Simulation summary

Formula & Symmetry & Method & Average volume per atom [Å³/atom] \\
\hline
SrCeSiO5 & C2/c & r2SCAN & 14.9 \\
C14H10AgN5O3S2 & P2/c, no. 13 & r2SCAN+rVV10 & 10.6 \\